{"formula": "Cu2O", "sg": "Pn-3m", "case": "Cl on O's site, charge +1, atom: Cu with 1 O at 1.83 Å and 1 Cl at 2.13 Å, 2.1 Å from the defect", "xc": "PBEsol ΔSCF on r2SCAN geometries", "remark": "such values missed their lab check, which had only other elements", "Cu 2p BE shift vs. pristine crystal [eV]": 1.05}